{"compound": "Y3HgInCl12", "space_group": "C2/m, #12", "method": "r2SCAN+rVV10", "density [g/cm³]": 3.96, "energy above competing phases [meV/atom]": 66, "cohesive energy [eV/atom]": 4.07}
{"compound": "Ba2Nb2O7", "space_group": "Ima2, #46", "method": "DFT (PBEsol)", "density [g/cm³]": 5.85}
{"compound": "Cs2PdC2", "space_group": "P-3m1", "method": "r2SCAN+rVV10", "density [g/cm³]": 4.59, "energy above competing phases [meV/atom]": -9, "cohesive energy [eV/atom]": 4.33}
{"compound": "Cs2Au3TlSb2", "space_group": "P-3m1", "method": "DFT (PBEsol)", "density [g/cm³]": 6.87}
{"compound": "Li2Au2Sn", "space_group": "R-3m", "method": "DFT (PBEsol)", "density [g/cm³]": 10.25, "states at Fermi level [per eV per atom]": 0.28}
{"compound": "SrCuP", "space_group": "P63/mmc, #194", "method": "r2SCAN+rVV10", "density [g/cm³]": 4.93, "energy above competing phases [meV/atom]": -125, "cohesive energy [eV/atom]": 4.17, "states at Fermi level [per eV per atom]": 0.05}
{"compound": "GaAlSb2", "space_group": "R3m, #160", "method": "r2SCAN+rVV10", "density [g/cm³]": 4.90, "energy above competing phases [meV/atom]": 3, "cohesive energy [eV/atom]": 3.31}
{"compound": "BaCaPt", "space_group": "Pnma, #62", "method": "DFT-LDA", "density [g/cm³]": 7.36, "states at Fermi level [per eV per atom]": 0.31}
{"compound": "Tm2Cd6Zn", "space_group": "P-1, #2", "method": "r2SCAN meta-GGA", "density [g/cm³]": 9.26, "energy above competing phases [meV/atom]": 32, "states at Fermi level [per eV per atom]": 0.31}
{"compound": "Hf6Be15B8", "space_group": "Fm-3m", "method": "r2SCAN meta-GGA", "density [g/cm³]": 7.23, "energy above competing phases [meV/atom]": 369, "cohesive energy [eV/atom]": 5.21, "states at Fermi level [per eV per atom]": 0.10}
{"compound": "Li2PdBr6", "space_group": "P-31m, #162", "method": "rev-vdW-DF2", "density [g/cm³]": 4.36, "energy above competing phases [meV/atom]": -27}
{"compound": "RbTl2BSe3", "space_group": "P21/c", "method": "r2SCAN+rVV10", "density [g/cm³]": 6.15, "cohesive energy [eV/atom]": 3.47}